Simulation summary

Formula; Symmetry; Theory; Result
Sc4RhIr3; I4/mmm; r²SCAN; "Sc 3d partial density of states at the Fermi level per eV per Sc atom 0.11; Rh 4d partial density of states at the Fermi level per eV per Rh atom 0.38; Ir 5d partial density of states at the Fermi level per eV per Ir atom 0.22"
SmIr2Si2; I4/mmm; r²SCAN; "Sm 5d partial density of states at the Fermi level per eV per Sm atom 0.63; Ir 5d partial density of states at the Fermi level per eV per Ir atom 0.32; Si 3p partial density of states at the Fermi level per eV per Si atom 0.20"
La2MgNi3Ge4; P-4m2; r²SCAN; "La 5d partial density of states at the Fermi level per eV per La atom 0.46; La 4f partial density of states at the Fermi level per eV per La atom 0.085; Ni 3d partial density of states at the Fermi level per eV per Ni atom 0.57; Ge 4s partial density of states at the Fermi level per eV per Ge atom 0.042; Ge 4p partial density of states at the Fermi level per eV per Ge atom 0.32"
ordered Zr0.8Ti0.2Ru; P4/mmm; r²SCAN; "Zr 4d partial density of states at the Fermi level per eV per Zr atom 0.24; Ti 3d partial density of states at the Fermi level per eV per Ti atom 0.32; Ru 4d partial density of states at the Fermi level per eV per Ru atom 0.17"
Ba6Ag3Ge5; Cm; r²SCAN; "Ba 5d partial density of states at the Fermi level per eV per Ba atom 0.28; Ag 4d partial density of states at the Fermi level per eV per Ag atom 0.035; Ge 4s partial density of states at the Fermi level per eV per Ge atom 0.012; Ge 4p partial density of states at the Fermi level per eV per Ge atom 0.29"
Na4HgTl3; P-4m2; r²SCAN; "Hg 5d partial density of states at the Fermi level per eV per Hg atom 0.012; Tl 6s partial density of states at the Fermi level per eV per Tl atom 0.020; Tl 6p partial density of states at the Fermi level per eV per Tl atom 0.49"
Zr6PdGe2; P-62m; r²SCAN; "Zr 4d partial density of states at the Fermi level per eV per Zr atom 1.03; Pd 4d partial density of states at the Fermi level per eV per Pd atom 0.18; Ge 4s partial density of states at the Fermi level per eV per Ge atom 0.008; Ge 4p partial density of states at the Fermi level per eV per Ge atom 0.13"
Y5Rh4Sn; P4/mmm; r²SCAN; "Y 4d partial density of states at the Fermi level per eV per Y atom 0.33; Rh 4d partial density of states at the Fermi level per eV per Rh atom 0.29; Sn 5s partial density of states at the Fermi level per eV per Sn atom 0.044; Sn 5p partial density of states at the Fermi level per eV per Sn atom 0.31"
Mg5Ag2; C2/c; r²SCAN; Ag 4d partial density of states at the Fermi level per eV per Ag atom 0.024
Zr3Pt2; P4/mbm; r²SCAN; "Zr 4d partial density of states at the Fermi level per eV per Zr atom 1.16; Pt 5d partial density of states at the Fermi level per eV per Pt atom 0.23"
La3Cu3Ga8; Immm; r²SCAN; "La 5d partial density of states at the Fermi level per eV per La atom 0.35; La 4f partial density of states at the Fermi level per eV per La atom 0.058; Cu 3d partial density of states at the Fermi level per eV per Cu atom 0.074; Ga 4s partial density of states at the Fermi level per eV per Ga atom 0.036; Ga 4p partial density of states at the Fermi level per eV per Ga atom 0.13"
Gd2RuPt; P4/mmm; r²SCAN; "Gd 5d partial density of states at the Fermi level per eV per Gd atom 0.21; Gd 4f partial density of states at the Fermi level per eV per Gd atom 0.010; Ru 4d partial density of states at the Fermi level per eV per Ru atom 0.23; Pt 5d partial density of states at the Fermi level per eV per Pt atom 0.079"
Ag4InGa4; P42/nmc; r²SCAN; "Ag 4d partial density of states at the Fermi level per eV per Ag atom 0.049; In 5s partial density of states at the Fermi level per eV per In atom 0.092; In 5p partial density of states at the Fermi level per eV per In atom 0.30; Ga 4s partial density of states at the Fermi level per eV per Ga atom 0.080; Ga 4p partial density of states at the Fermi level per eV per Ga atom 0.30"
CaCo2Zn; R3m; r²SCAN; "Ca 3d partial density of states at the Fermi level per eV per Ca atom 0.25; Co 3d partial density of states at the Fermi level per eV per Co atom 0.50; Zn 3d partial density of states at the Fermi level per eV per Zn atom 0.015"
Fe5NiRh2; I4/mmm; r²SCAN; "Fe 3d partial density of states at the Fermi level per eV per Fe atom 0.62; Ni 3d partial density of states at the Fermi level per eV per Ni atom 1.05; Rh 4d partial density of states at the Fermi level per eV per Rh atom 0.20"
Sr2NiRhGe2; Ibam; r2SCAN+rVV10; "Sr 4d partial density of states at the Fermi level per eV per Sr atom 0.43; Ni 3d partial density of states at the Fermi level per eV per Ni atom 0.56; Rh 4d partial density of states at the Fermi level per eV per Rh atom 0.31; Ge 4s partial density of states at the Fermi level per eV per Ge atom 0.040; Ge 4p partial density of states at the Fermi level per eV per Ge atom 0.33"
Ti5GaTe2; I4/mcm; r²SCAN; "Ti 3d partial density of states at the Fermi level per eV per Ti atom 1.21; Ga 4s partial density of states at the Fermi level per eV per Ga atom 0.004; Ga 4p partial density of states at the Fermi level per eV per Ga atom 0.13; Te 5s partial density of states at the Fermi level per eV per Te atom 0.008; Te 5p partial density of states at the Fermi level per eV per Te atom 0.064"
Sr3CrN3; P6_3/m; r²SCAN; "Sr 4d partial density of states at the Fermi level per eV per Sr atom 0.16; Cr 3d partial density of states at the Fermi level per eV per Cr atom 0.17; N 2p partial density of states at the Fermi level per eV per N atom 0.021"
Ti2TaSe6; P-31m; r2SCAN+rVV10; "Ti 3d partial density of states at the Fermi level per eV per Ti atom 0.99; Ta 5d partial density of states at the Fermi level per eV per Ta atom 0.85; Se 4p partial density of states at the Fermi level per eV per Se atom 0.11"
La8RuIrPt2; P2/m; r²SCAN; "La 5d partial density of states at the Fermi level per eV per La atom 0.86; La 4f partial density of states at the Fermi level per eV per La atom 0.079; Ru 4d partial density of states at the Fermi level per eV per Ru atom 0.13; Ir 5d partial density of states at the Fermi level per eV per Ir atom 0.092; Pt 5d partial density of states at the Fermi level per eV per Pt atom 0.088"
Ni5Ir; Cm; r²SCAN; "Ni 3d partial density of states at the Fermi level per eV per Ni atom 1.34; Ir 5d partial density of states at the Fermi level per eV per Ir atom 1.02"
Ni9Zn2Sb; P4/mmm; r²SCAN; "Ni 3d partial density of states at the Fermi level per eV per Ni atom 0.59; Zn 3d partial density of states at the Fermi level per eV per Zn atom 0.021; Sb 5s partial density of states at the Fermi level per eV per Sb atom 0.067; Sb 5p partial density of states at the Fermi level per eV per Sb atom 0.23"
Fe6Co5Ir; Immm; r²SCAN; "Fe 3d partial density of states at the Fermi level per eV per Fe atom 0.48; Co 3d partial density of states at the Fermi level per eV per Co atom 0.17; Ir 5d partial density of states at the Fermi level per eV per Ir atom 0.26"
Ba2RhCu; P6_3/mmc; r2SCAN+rVV10; "Ba 5d partial density of states at the Fermi level per eV per Ba atom 0.24; Rh 4d partial density of states at the Fermi level per eV per Rh atom 0.30; Cu 3d partial density of states at the Fermi level per eV per Cu atom 0.13"